Computed values

Within DFT-r2SCAN, a neutral Ag-on-Cl antisite defect (Ag_Cl) in Cs2AgPbCl6 [I4/m] (relative to the pure elements, supercell of 40 atoms) (remark: doubtful) is found to have an E_f of 1.4 eV.

La3IrPd2Sn3 [P-62m] was studied in BEEF-vdW, where its mean density of states in a window of roughly ±0.2 eV centred on E_F equals 0.457 states/eV per atom.

A neutral H interstitial in Pb4S3Te [Cm] (32-atom cell, from the pure elements) was studied in DFT (LDA) (remark: doubtful: it includes the strain energy of another functional's geometry), where its E_f equals 0.5 eV.

Within DFT-HSE06, Au5In2Sb2 (11-20) [P-3m1] (6.1 Å thick) is found to have a mean density of states in a window of roughly ±0.2 eV centred on E_F of 0.305 states/eV per atom.